Calculated properties

dielectric-dependent PBE0 gives an a-Nd$_{0.9}$Hf$_{0.1}$O$_{1.55}$ gate dielectric on GaN (remark: a learned potential made the glass; 4f levels left out) a calculated insulator bandgap E$_{g}$ of 5.24 eV.
dielectric-dependent PBE0 gives amorphous Si0.9Ca0.1O1.9 on 4H-SiC (remark: a learned potential made the glass) a calculated insulator bandgap E$_{g}$ of 8.66 eV.
dielectric-dependent PBE0 gives an a-P$_{2}$O$_{5}$ gate dielectric on 4H-SiC (remark: a learned potential made the glass) a calculated insulator bandgap E$_{g}$ of 8.91 eV.
dielectric-dependent PBE0 gives an a-Al$_{0.7}$Si$_{0.3}$O$_{1.65}$ gate dielectric on GaN (remark: a learned potential made the glass) a calculated insulator bandgap E$_{g}$ of 7.87 eV.
dielectric-dependent PBE0 predicts that an a-Al$_{0.9}$Ga$_{0.1}$O$_{1.5}$ gate dielectric on GaN (remark: a learned potential made the glass) has a calculated insulator bandgap E$_{g}$ of 6.80 eV.
dielectric-dependent PBE0 gives an a-La$_{2}$Si$_{2}$O$_{7}$ gate dielectric on GaN (remark: a learned potential made the glass) a calculated insulator bandgap E$_{g}$ of 6.75 eV.
dielectric-dependent PBE0 gives an a-B$_{0.7}$Si$_{0.3}$O$_{1.65}$ gate dielectric on 4H-SiC (remark: a learned potential made the glass) a calculated insulator bandgap E$_{g}$ of 10.2 eV.
dielectric-dependent PBE0 predicts that an a-Si$_{0.7}$Sn$_{0.3}$O$_{2}$ gate dielectric on 4H-SiC (remark: a learned potential made the glass) has a calculated insulator bandgap E$_{g}$ of 6.85 eV.
dielectric-dependent PBE0 predicts that amorphous Ta0.7La0.3O1.89N0.21 on 4H-SiC (remark: a learned potential made the glass) has a calculated insulator bandgap E$_{g}$ of 4.98 eV.
dielectric-dependent PBE0 gives amorphous Si0.8Ti0.2O2 on 4H-SiC (remark: a learned potential made the glass) a calculated insulator bandgap E$_{g}$ of 7.76 eV.
dielectric-dependent PBE0 predicts that an a-SiO$_{1.45}$N$_{0.36}$ gate dielectric on GaN (remark: a learned potential made the glass) has a calculated insulator bandgap E$_{g}$ of 7.40 eV.
dielectric-dependent PBE0 gives amorphous Ta0.9La0.1O2.4 on GaN (remark: a learned potential made the glass) a calculated insulator bandgap E$_{g}$ of 5.57 eV.
dielectric-dependent PBE0 gives an a-Al$_{2}$Ti$_{2}$O$_{7}$ gate dielectric on GaN (remark: a learned potential made the glass) a calculated insulator bandgap E$_{g}$ of 5.57 eV.